DFT results

## the reaction SiBrI3* → SiI3* + Br* on Mo/Si-terminated tetragonal MoSi2(110)
r2SCAN+rVV10//rev-vdW-DF2 results
remark: not checked against measurements
reaction energy with each species adsorbed separately: -0.69 eV

## gas-phase dissociation Co(CO)(NO)(PMe3)⁺ → Co(CO)(NO) + PMe3⁺
ωB97M-V//ωB97X-D3(BJ) results
remark: not checked against measurements; spin-contaminated
ΔE of dissociation at 0 K: 3.01 eV

## HCOO adsorbed on Ru(0001) precovered with 2.9 tmm per nm², 1.02 nm² cell, tmm: trimethylenemethane
rev-vdW-DF2 results
remark: this method missed its lab check on clean surfaces
formation energy referenced to gas-phase H2O, CH4 and H2: 0.93 eV
change in adsorbate binding energy from the clean surface (positive = weakened, negative = strengthened): 0.26 eV

## vacuum-separated HfO2 (112) slab containing 8 cation planes and constructed from the tetragonal structure (space group P42/nmc), indexed on a 3.6 × 3.6 × 5.2 Å cell, with 1 × (O replaced by 2 F) on each face per 36 Å² cell
HSE06 on r2SCAN+rVV10 geometries results
remark: not checked against measurements; the bare film is only metastable; it may have no barrier to the lower form; only metastable
ΔE per O → 2 F exchange vs. the bare slab (HF in, H2O out, negative if favorable): -3.409 eV
shift in bulk-based ionization potential from the bare-slab value (averaged over both surfaces): 3.02 eV

## tungsten monocarbide [P-6m2], WC-type structure, in tension along [2-1-13], other stresses relaxed
r2SCAN results
separation of the tungsten–carbon neighbours most extended by the load at 12.5% applied tensile strain: 2.433 angstrom

## amorphous In-Zn oxide (In:Zn = 1:5), O atom (bonded to 1 In and 3 Zn; 3.59 Å from the defect) at an O vacancy holding one H (charge +1; as H on metal; the missing O was bonded to 4 Zn; nearest metals Zn at 1.9 Å, Zn at 2.0 Å, Zn at 2.1 Å, Zn at 3.1 Å and Zn at 3.1 Å)
LAK on r2SCAN geometries results
remark: such values missed their lab check; a learned potential made the glass; the sign means little, as η is near 1
¹⁷O quadrupolar coupling constant C_Q: -1.84 MHz

## amorphous Ga-Zn mixed oxide with a molar Ga-to-Zn ratio of 2:1, Ga atom (bonded to 5 O at 1.85 to 2.24 Å), defect-free, quenched sample 6
LAK on r2SCAN geometries results
remark: such values missed their lab check; a learned potential made the glass
⁷¹Ga C_Q: -14.8 MHz

## W-O bond breaking by F⁻(aq) in WO3 modeled as a WO2(OH)-OWO2OH cluster, 6 further explicit waters, etchant at 1 mol/L, a path on which the metal first binds the new group
ωB97M-V/SMD//B3LYP-D4 results
remark: this method missed its lab check; the change with temperature is unreliable; the metal has fewer neighbors than in many solids, so may react far more easily than its film; the metal may hold too few waters; ωB97M-V's barriers on metals are below measured ones; forms with a further bridge, which can be much lower, were left out
Gibbs free energy of activation ΔG‡ at 80 °C for the greatest climb from the reactants or any previously reached minimum: 46.1 kJ mol⁻¹
lg(k/s⁻¹) per bond from Eyring theory at 80 °C and c(etchant) = 1 mol/L: 6.0